Calculated properties

formula; space group; case; theory; remark; result
monoclinic ZrO2; P21/c; La on Zr's site, charge +1, spin 1, about C1 symmetry, nucleus: O with 3 Zr at 2.09 to 2.28 Å and 1 O at 2.29 Å, 2.29 Å from the atom with the most spin; HSE06; a lower, rearranged state exists; "isotropic ¹⁷O hyperfine coupling a -28.2 MHz; axial ¹⁷O hyperfine coupling b (A∥ = a + 2b) -35.2 MHz; quadrupole coupling eQVzz/h of ¹⁷O -7.38 MHz; field-gradient asymmetry η 0.21; net spin on the atom (in its Voronoi cell) 0.443 electrons; net s spin on the atom (in its PAW sphere) 0.010 electrons"
monoclinic hafnium oxide; P21/c; Fe_Hf defect, charge +2, spin 3, about C1 symmetry, nucleus: O with 3 Hf at 2.14 to 2.21 Å, 2.91 Å from the atom with the most spin; PBEsol on HSE06 geometries; "a lower, rearranged state exists; not a gapped ground state in this method"; "isotropic ¹⁷O hyperfine coupling a -4.22 MHz; axial ¹⁷O hyperfine coupling b (A∥ = a + 2b) -14.4 MHz; quadrupole coupling eQVzz/h of ¹⁷O -7.93 MHz; net spin on the atom (in its Voronoi cell) 0.555 electrons"
quartz (silica); P3221; Ge_Si-O_i pair, charge -1, spin 1/2, about C1 symmetry, nucleus: O with 1 Si at 1.60 Å and 1 Ge at 1.76 Å, 2.65 Å from the atom with the most spin; PBEsol on HSE06 geometries; -; "isotropic ¹⁷O hyperfine coupling a 4.06 MHz; axial ¹⁷O hyperfine coupling b (A∥ = a + 2b) 0.20 MHz; quadrupole coupling eQVzz/h of ¹⁷O -6.30 MHz; net spin on the atom (in its Voronoi cell) -0.003 electrons"
alpha-alumina; -; Ge_Al-V_Al pair, charge 0, spin 1, about C1 symmetry, nucleus: O with 4 Al at 1.86 to 2.04 Å, 2.3 Å from the atom with the most spin, mean of 2 alike; HSE06; the ground state is unsure; "isotropic ¹⁷O hyperfine coupling a -15.7 MHz; axial ¹⁷O hyperfine coupling b (A∥ = a + 2b) -11.3 MHz; quadrupole coupling eQVzz/h of ¹⁷O 3.26 MHz; field-gradient asymmetry η 0.68; net spin on the atom (in its Voronoi cell) 0.129 electrons; net s spin on the atom (in its PAW sphere) 0.005 electrons"
4H-silicon carbide; -; H_i-O_i pair, 4H polytype, charge 0, spin 1/2, about C1 symmetry, nucleus: O with 1 C at 1.41 Å and 2 Si at 1.73 to 1.87 Å, part of the defect, 1.87 Å from the atom with the most spin; PBEsol on HSE06 geometries; this charge is never the stable one; "isotropic ¹⁷O hyperfine coupling a -61.9 MHz; axial ¹⁷O hyperfine coupling b (A∥ = a + 2b) -0.34 MHz; quadrupole coupling eQVzz/h of ¹⁷O 9.20 MHz; net spin on the atom (in its Voronoi cell) 0.012 electrons"
β-gallium oxide; -; N_O-V_O pair, charge +2, spin 1/2, on the O site with 4 Ga at a mean 2.01 Å and the O site with 3 Ga at a mean 1.87 Å, about C1 symmetry, nucleus: O with 3 Ga at 1.84 to 1.96 Å, 2.96 Å from the atom with the most spin; DD-PBE0 on HSE06 geometries; -; "isotropic ¹⁷O hyperfine coupling a -4.56 MHz; axial ¹⁷O hyperfine coupling b (A∥ = a + 2b) -4.17 MHz; quadrupole coupling eQVzz/h of ¹⁷O 6.14 MHz; net spin on the atom (in its Voronoi cell) 0.023 electrons"
antiferrodistortive strontium titanate; -; Al_Ti defect, charge +1, spin 1, about C1 symmetry, nucleus: O with 2 Ti at 1.96 Å and 2 Sr at 2.62 to 2.71 Å, 2.71 Å from the atom with the most spin, mean of 2 alike; DD-PBE0 on HSE06 geometries; some of the distortion may be the host's own; "isotropic ¹⁷O hyperfine coupling a -4.16 MHz; axial ¹⁷O hyperfine coupling b (A∥ = a + 2b) -5.65 MHz; quadrupole coupling eQVzz/h of ¹⁷O -1.49 MHz; net spin on the atom (in its Voronoi cell) 0.066 electrons"
disilicon dinitride oxide (Si2N2O); Cmc21; V_O-V_O pair, charge -1, spin 1/2, about Cs symmetry, nucleus: O with 2 Si at 1.63 Å, 3.62 Å from the atom with the most spin; r²SCAN on HSE06 geometries; in a test radical the isotropic part was over 25% off the all-electron value; "isotropic ¹⁷O hyperfine coupling a -2.34 MHz; axial ¹⁷O hyperfine coupling b (A∥ = a + 2b) -0.54 MHz"
wurtzite zinc oxide; P63mc; Co_Zn defect, charge 0, spin 3/2, about C3v symmetry, nucleus: O with 3 Zn at 1.97 Å and 1 Co at 1.99 Å, 1.99 Å from the atom with the most spin, mean of 4 alike; PBEsol on HSE06 geometries; not a gapped ground state in this method; "isotropic ¹⁷O hyperfine coupling a -10.1 MHz; axial ¹⁷O hyperfine coupling b (A∥ = a + 2b) -3.73 MHz; quadrupole coupling eQVzz/h of ¹⁷O -0.31 MHz; net spin on the atom (in its Voronoi cell) 0.123 electrons"
tetragonal germanium dioxide; -; N_O-H_i pair, charge +1, spin 1/2, about Cs symmetry, nucleus: O with 3 Ge at 1.89 to 1.91 Å, 2.66 Å from the atom with the most spin, mean of 2 alike; PBEsol on HSE06 geometries; -; "isotropic ¹⁷O hyperfine coupling a -4.98 MHz; axial ¹⁷O hyperfine coupling b (A∥ = a + 2b) -5.06 MHz; quadrupole coupling eQVzz/h of ¹⁷O 7.52 MHz; net spin on the atom (in its Voronoi cell) 0.028 electrons"
HfZrO4; Pc; Cu on Hf's site, polar orthorhombic phase, Hf and Zr in alternate (001) planes, charge -1, spin 1, about C1 symmetry, nucleus: O with 2 Zr at 2.07 to 2.17 Å and 1 Hf at 2.15 Å, 2.44 Å from the atom with the most spin; r²SCAN on HSE06 geometries; in a test radical the isotropic part was over 25% off the all-electron value; "isotropic ¹⁷O hyperfine coupling a -7.88 MHz; axial ¹⁷O hyperfine coupling b (A∥ = a + 2b) -4.59 MHz"